First-principles data

| Compound | Space group | System | Theory | Remark | Result |
|---|---|---|---|---|---|
| monoclinic ZrO2 | P21/c | Ba on Zr's site, net spin 1 μB at charge +1 and 0 μB at charge 0 | r²SCAN | the same atoms are lower as another defect; this method missed its lab check | transition level ε(+/0) measured from the VBM 0.16 eV; transition level ε(+/0) measured down from the CBM 3.99 eV |
| 4H-SiC | No. 186 | titanium substituting for silicon paired with interstitial fluorine (Ti_{Si}–F_{i}), most stable configuration of each charge state | r²SCAN | its two charges lie on unlike sites or axes; not checked against measurements | transition level ε(+/−) measured from the VBM 0.81 eV; pressure dependence of the (+1/-1) level above EV, d(ET − EV)/dP -4 meV/GPa; rate of change with pressure of EC − ET for the (+1/-1) level 6 meV/GPa |
| ordered Hf0.5Zr0.5O2 | No. 7 | tantalum substituting for hafnium paired with an oxygen vacancy (Ta_{Hf}–V_{O}), atomically ordered alloy, global-minimum geometry for each charge state q | r²SCAN | not checked against measurements | transition level ε(+/0) measured from the VBM 3.74 eV; pressure dependence of the (+1/0) level above EV, d(ET − EV)/dP 9 meV/GPa; rate of change with pressure of EC − ET for the (+1/0) level 5 meV/GPa |
| substitutional vanadium at the Sn site in free-standing monolayer 1T-SnS2 | - | - | r2SCAN+rVV10 | such values missed their lab check | transition level ε(0/−) measured from the VBM 1.10 eV; transition level ε(0/−) measured down from the CBM 0.86 eV; vacuum-referenced (0/-1) charge transition level -6.02 eV; transition level ε(−/2−) measured from the VBM 2.61 eV; transition level ε(−/2−) measured down from the CBM -0.66 eV; vacuum-referenced (-1/-2) charge transition level -4.50 eV |
| hexagonal La2O3 | No. 164 | carbon substituting for lanthanum (C_{La}), spin magnetic moments of 1 and 0 μB in charge states 0 and -1, respectively, metastable in charge state 0 | HSE06 | it has rearranged away from the named sites; one charge is never the lowest (negative U) | transition level ε(0/−) measured from the VBM 2.63 eV; transition level ε(0/−) measured down from the CBM 2.61 eV |
| zincblende GaAs | No. 216 | tungsten substituting for gallium (W_{Ga}), spin-polarized, total moment 2 μB at charge state +1 and 1 μB at charge state 0 | r²SCAN | the spin is unsure; this method missed its lab check | transition level ε(+/0) measured from the VBM 0.76 eV; transition level ε(+/0) measured down from the CBM 0.20 eV |
| wurtzite InN | - | calcium substituting for indium (Ca_{In}) | HSE06 | an unsure finite-size correction; this method missed its lab check | transition level ε(0/−) measured from the VBM 0.09 eV; transition level ε(0/−) measured down from the CBM 0.59 eV |
| wurtzite BeO | No. 186 | interstitial silver (Ag_{i}) | G₀W₀@r2SCAN + r2SCAN relaxation energies | a lower state may be missing; the guest may have taken a host atom's site; less sure for a partly filled d or f shell; the carriers may be the host's own; the host's gap may be too narrow; not converged with the cell's size; not checked against measurements | transition level ε(+/0) measured from the VBM 7.45 eV; transition level ε(0/−) measured from the VBM 8.01 eV |
| antiferrodistortive SrTiO3 | - | nickel substituting for titanium (Ni_{Ti}), spin-polarized, total moment 0 μB at charge state 0 and 1 μB at charge state -1 | DD-r2SCAN | one charge is never the lowest (negative U); depends on the cell's size; may include a distortion of the host itself | transition level ε(0/−) measured from the VBM 1.05 eV; transition level ε(0/−) measured down from the CBM 2.71 eV |
| alpha-MoO3 | No. 62 | interstitial copper (Cu_{i}) | r2SCAN+rVV10 with HSE06 band edges | a lower state may be missing; less sure for a partly filled d or f shell; the host's gap is unsure | transition level ε(3+/2+) measured from the VBM 0.46 eV; transition level ε(3+/2+) measured down from the CBM 2.79 eV; transition level ε(2+/+) measured from the VBM 1.85 eV; transition level ε(2+/+) measured down from the CBM 1.40 eV |
| monoclinic HfO2 | - | barium substituting for hafnium paired with tantalum substituting for hafnium (Ba_{Hf}–Ta_{Hf}), spin magnetic moments of 1 and 0 μB in charge states 0 and -1, respectively, metastable in charge state -1 | r²SCAN | one charge is never the lowest (negative U); this method missed its lab check | transition level ε(0/−) measured from the VBM 0.75 eV; transition level ε(0/−) measured down from the CBM 3.83 eV |
| cubic ZnSe | - | selenium–zinc divacancy (V_{Se}–V_{Zn}), most stable configuration of each charge state | HSE06 | not checked against measurements | transition level ε(0/2−) measured from the VBM 2.17 eV; pressure dependence of the (0/-2) level above EV, d(ET − EV)/dP -128 meV/GPa; rate of change with pressure of EC − ET for the (0/-2) level 200 meV/GPa |